Q: What does rVV10 give for AsSb3Se4Te2 (R3m)?
A: The E<sub>f</sub> is -0.14 eV per atom.

Q: What does HSE give for monoclinic Cu<sub>2</sub>CdIn<sub>2</sub>Se<sub>3</sub>S<sub>2</sub> (Cm)?
A: The E<sub>f</sub> is -0.63 eV per atom.